Crystal & Case & Functional & Remark & d_min(Hf_molecule–O_inhibitor) [angstrom] & Height of the precursor Hf atom above the topmost heavy atom of the undisturbed layer [angstrom] & Adsorbate net charge from Bader analysis [e] \\
\hline
amorphous HfO2 with 6.7 OH/nm² & (cyclopentadienyl)trimethoxohafnium adsorbed on a full inhibitor layer of acetic acid (bound by AcOH + OH* → C2H3O2* + H2O; 6.7 per nm²), 1.19 nm² supercell & r²SCAN+rVV10 & one patch of a glass that a learned potential made & 2.26 & 1.1 & -0.04 \\